Cs$_{2}$H$_{2}$Te [C2/c] was studied in r²SCAN+rVV10, where its minimum H–H interatomic distance equals 0.75 Å, its distance between the nearest cesium and hydrogen atoms equals 3.59 Å and its distance between the nearest cesium and tellurium atoms equals 3.80 Å. Mn$_{9}$Co$_{4}$Ga$_{11}$ [Cm] was studied in DFT (r2SCAN), where its distance between the nearest cobalt and gallium atoms equals 2.38 Å, its distance between the nearest manganese and cobalt atoms equals 2.52 Å, its minimum Mn–Mn interatomic distance equals 2.62 Å and its distance between the nearest manganese and gallium atoms equals 2.65 Å.